{"compound": "Cu4TiS4", "space_group": "I-42m", "method": "DFT-r2SCAN", "remark": "signs depend on the cell's orientation", "e14 component of the piezoelectric stress tensor [C/m²]": -0.17, "e36 component of the piezoelectric stress tensor [C/m²]": -0.07}
{"compound": "V5K3O14", "space_group": "No. 157", "method": "DFT-r2SCAN", "remark": "signs depend on the cell's orientation", "e11 component of the piezoelectric stress tensor [C/m²]": 0.11, "e15 component of the piezoelectric stress tensor [C/m²]": 0.60, "e31 component of the piezoelectric stress tensor [C/m²]": 0.17, "e33 component of the piezoelectric stress tensor [C/m²]": 0.44}